K3AlF6 (tripotassium hexafluoroaluminate) (#225), Immm starting geometry
functional: SOGGA
energy relative to the Fm-3m phase: -0.02 meV per atom

MgLuCu2 (Amm2)
functional: r2SCAN-L
remark: doubtful: it includes the strain energy of another functional's geometry
energy relative to the Fm-3m phase: 25.17 meV per atom

RbNa2Bi (#63)
functional: vdW-DF-cx
remark: doubtful: it includes the strain energy of another functional's geometry
energy relative to the Fm-3m phase: 43.12 meV per atom

PtPdSi2 (#123)
functional: RPA@r2SCAN
remark: doubtful: it includes the strain energy of another functional's geometry
energy relative to the Fm-3m phase: 14.16 meV per atom